r2SCAN meta-GGA run on MoSi2 (molybdenum silicide) [#139], freestanding 2.94-nm-thick (110)-oriented thin film, slab of 13 atomic layers, ordered N adlayer (5.6 atoms/nm²) on the top surface, 300 K, transport along [1-1-1], projected onto atomic spheres finished: fraction of the ballistic conductance carried by surface states (more than 75% of their weight within 5 Å of the surface) = 47 %